Computed values

crystal  system  method  remark  result
ScCl3 + CH3C(O)OH → Sc(CH3C(O)O)Cl2 + HCl (protonolysis, gas phase)  -  ωB97M-V//ωB97X-D3(BJ)  this method missed its lab check on transition metals' reaction enthalpies  reaction enthalpy at 298 K -70.8 kJ/mol; Gibbs energy of reaction at 100 °C and 1 bar -60.2 kJ/mol; Gibbs energy of reaction at 200 °C and 1 bar -57.3 kJ/mol; Gibbs energy of reaction at 300 °C and 1 bar -54.4 kJ/mol; Gibbs energy of reaction at 400 °C and 1 bar -51.7 kJ/mol
gas-phase abstraction step [Ni(dmap)2] + CH3 → [Ni(CH3N(CH3)CH2C(CH3)O)(dmap)] + CH4  dmap: 1-dimethylamino-2-propoxide  PW6B95-D3(BJ)//ωB97X-D3(BJ)  the same calculation in ωB97M-V missed its lab check on transition metals' reaction enthalpies  reaction enthalpy at 298 K -110.5 kJ/mol
ligand-exchange pathway from Si(OCH3)4 + GeH4 to SiH(OCH3)3 + GeH3OCH3 in the gas phase  -  PBE0-D3(BJ)//ωB97X-D3(BJ)  not checked against measurements  reaction enthalpy at 298 K 99.5 kJ/mol
CuI + H2O2 → Cu(OOH) + HI (gas-phase protonolysis)  -  PW6B95-D3(BJ)//ωB97X-D3(BJ)  the same calculation in ωB97M-V missed its lab check on transition metals' reaction enthalpies  reaction enthalpy at 298 K 160.3 kJ/mol
the gas-phase abstraction Sc(Me-amd)3 + CH3 → Sc(CH3NC(CH2)NCH3)(Me-amd)2 + CH4  Me-amd: N,N'-dimethylacetamidinate  ωB97M-V//ωB97X-D3(BJ)  this method missed its lab check on transition metals' reaction enthalpies  reaction enthalpy at 298 K -33.4 kJ/mol; Gibbs energy of reaction at 100 °C and 1 bar -37.2 kJ/mol; Gibbs energy of reaction at 200 °C and 1 bar -38.3 kJ/mol; Gibbs energy of reaction at 300 °C and 1 bar -39.5 kJ/mol; Gibbs energy of reaction at 400 °C and 1 bar -40.6 kJ/mol
gas-phase OA reaction Rh(C2H4)2(acac) + GeH4 ⟶ RhH(C2H4)2(GeH3)(acac)  acac: acetylacetonate  ωB97M-V//ωB97X-D3(BJ)  this method missed its lab check on transition metals' reaction enthalpies; a species has a lower, rearranged form  reaction enthalpy at 298 K -1.5 kJ/mol; Gibbs energy of reaction at 100 °C and 1 bar 48.3 kJ/mol; Gibbs energy of reaction at 200 °C and 1 bar 61.9 kJ/mol; Gibbs energy of reaction at 300 °C and 1 bar 75.2 kJ/mol; Gibbs energy of reaction at 400 °C and 1 bar 88.4 kJ/mol
GeH4 + CH3CH2OH → GeH3OCH2CH3 + H2 (gas-phase protonolysis)  -  PBE0-D3(BJ)//ωB97X-D3(BJ)  -  reaction enthalpy at 298 K -7.4 kJ/mol
CoCl2 + H2O2 → Co(OOH)Cl + HCl (gas-phase protonolysis)  -  r2SCAN-D4//ωB97X-D3(BJ)  the same calculation in ωB97M-V missed its lab check on transition metals' reaction enthalpies  reaction enthalpy at 298 K 34.9 kJ/mol
the gas-phase addition Nb((CH3)3CN)(N(CH3)2)3 + BH3 → NbH(BH2NC(CH3)3)(N(CH3)2)3  -  PW6B95-D3(BJ)//ωB97X-D3(BJ)  not checked against measurements; a species has a lower, rearranged form  reaction enthalpy at 298 K -120.3 kJ/mol
the gas-phase oxidative addition Ru(CH2CHCHCH2)(CO)2 + HBr → RuH(CH2CHCHCH2)Br(CO)2  -  ωB97M-V//ωB97X-D3(BJ)  this method missed its lab check on transition metals' reaction enthalpies; a species has a lower, rearranged form  reaction enthalpy at 298 K -123.7 kJ/mol; Gibbs energy of reaction at 100 °C and 1 bar -69.3 kJ/mol; Gibbs energy of reaction at 200 °C and 1 bar -54.6 kJ/mol; Gibbs energy of reaction at 300 °C and 1 bar -40.0 kJ/mol; Gibbs energy of reaction at 400 °C and 1 bar -25.5 kJ/mol
gas-phase ligand exchange NbH3Cp2 + AlCl3 → NbH2Cp2Cl + AlHCl2  -  r2SCAN-D4//ωB97X-D3(BJ)  not checked against measurements  reaction enthalpy at 298 K 69.1 kJ/mol
the gas-phase ligand exchange SiH(CH2CH3)(CH3)2 + Zn(C2H5)2 → SiH(CH2CH3)2(CH3) + Zn(C2H5)(CH3)  -  CCSD(T)//ωB97X-D3(BJ)  not checked against measurements  reaction enthalpy at 298 K -8.3 kJ/mol
HfI4 + SiCl3 → HfI3 + SiCl3I (abstraction, gas phase)  -  PBE0-D3(BJ)//ωB97X-D3(BJ)  the same calculation in ωB97M-V missed its lab check on transition metals' reaction enthalpies; strong spin-orbit coupling is left out  reaction enthalpy at 298 K 52.3 kJ/mol
ligand-exchange pathway from RhCl3 + SiH2Cl2 to RhHCl2 + SiHCl3 in the gas phase  -  ωB97M-V//ωB97X-D3(BJ)  not checked against measurements; a ground state's spin is unsure  reaction enthalpy at 298 K -118.0 kJ/mol; Gibbs energy of reaction at 100 °C and 1 bar -122.5 kJ/mol; Gibbs energy of reaction at 200 °C and 1 bar -123.9 kJ/mol; Gibbs energy of reaction at 300 °C and 1 bar -125.4 kJ/mol; Gibbs energy of reaction at 400 °C and 1 bar -127.0 kJ/mol
the gas-phase oxidative addition Ru(Me-amd)2(CO) + Si2H6 → Ru(Me-amd)2(SiH3)2(CO)  Me-amd: N,N'-dimethylacetamidinate  PW6B95-D3(BJ)//ωB97X-D3(BJ)  the same calculation in ωB97M-V missed its lab check on transition metals' reaction enthalpies; a species has a lower, rearranged form; the bond is only partly broken in the product  reaction enthalpy at 298 K -122.5 kJ/mol
WCl6 + CH3CH2OH → W(CH3CH2O)Cl5 + HCl (gas-phase protonolysis)  -  PBE0-D3(BJ)//ωB97X-D3(BJ)  the same calculation in ωB97M-V missed its lab check on transition metals' reaction enthalpies  reaction enthalpy at 298 K -58.9 kJ/mol